First-principles data

With r2SCAN, we obtain for hexagonal Sc10Ge3Si3 (P-62m, no. 189) a formation enthalpy of -0.86 eV atom⁻¹. With r2SCAN, we obtain for Sr2In7Ge (P-4m2) a formation enthalpy of -0.36 eV atom⁻¹. With r2SCAN+U+rVV10, we obtain for tetragonal Cs2WBr4F2 (I4/mmm, no. 139) a formation enthalpy of -1.84 eV atom⁻¹. With r2SCAN, we obtain for Mg3Hf5 (Pmm2) a formation enthalpy of 0.06 eV atom⁻¹. Calculations on In4GaI5 (I4/m) with r2SCAN+rVV10 yield a formation enthalpy of -0.42 eV atom⁻¹. With r2SCAN+U, we obtain for monoclinic NiSe3O9 (Cc, no. 9) a formation enthalpy of -0.77 eV atom⁻¹. With r2SCAN+U+rVV10, we obtain for Rb2VBr6 (Immm) a formation enthalpy of -1.40 eV atom⁻¹. With r2SCAN, we obtain for monoclinic Na3HfV2S6 (C2/m, no. 12) a formation enthalpy of -1.54 eV atom⁻¹. Calculations on tetragonal Y2CuAg (P4/mmm, no. 123) with r2SCAN yield a formation enthalpy of -0.25 eV atom⁻¹. Calculations on tetragonal Y5Sc4Pd4 (I4/m, no. 87) with r2SCAN yield a formation enthalpy of -0.55 eV atom⁻¹. With r2SCAN, we obtain for trigonal KRhIO6 (P312, no. 149) a formation enthalpy of -0.83 eV atom⁻¹. Calculations on Hf3Pd2Al4 (C2/m) with r2SCAN yield a formation enthalpy of -0.63 eV atom⁻¹.